Task: estimate the GFN1-xTB (tight binding) result for h-BN (P63/mmc) (remark: doubtful).
Answer: hole mass (harmonic mean over directions) 1.251 m_e

Q: What does HSE06@PBE give for 10H-SiC (P3m1) (+3.6% biaxial strain in the (0001) plane, other dimensions held)?
A: The computed band gap is 2.7 eV.
Experimentally, unstrained SiC (hexagonal, P63mc) has a band gap of 3.26 eV.

Q: What does PBEsol give for ordered Cd0.5Mg0.5Cl2 (I-4)?
A: The density is 2.644 g/cm³, the mean distance to the nearest neighbour is 2.368 Å, the lattice constant a is 5.636 Å, the lattice constant c is 11.01 Å and the mean distance from the Mg site to its 4 nearest neighbours is 2.349 Å.

Q: What does r2SCAN give for ordered Cd0.6Hg0.4S0.4Te0.6 (Cm) (+3% (001) biaxial strain) (remark: doubtful: it includes the strain energy of another functional's geometry)?
A: The energy relative to the unstrained cell is -4.349 meV/atom.